Computed values

r²SCAN+U gives NiCr2PaO8 (space group I-4m2, no. 119) a spontaneous magnetization of 0.078 T.
r²SCAN+rVV10 predicts that PuBrCl3 (space group Cmcm, no. 63) has a spontaneous magnetization of 0.31 T.
r2SCAN predicts that Mn2Ni9Te (space group P4/mmm, no. 123) has a spontaneous magnetization of 1.03 T and a P(EF) of -26 %.
r²SCAN+U predicts that NaInNpCl6 (space group P-31c, no. 163) has a spontaneous magnetization of 0.12 T.